With HSE06, we obtain for the (101) surface of wakefieldite (VYO4) (outermost layer Y, subsurface 2 O, from the bulk band edges) an E_vac − E_VBM of 6.7 eV.
With r2SCAN with HSE06 band edges, we obtain for F(O) in Y2SrO4 in Cmcm, no. 63 (Wyckoff 4c, x = 0, y = 0.45, z = 0.25, in the chemical potential limit that most favors the defect) an E_form (EF at midgap) of -1.51 eV.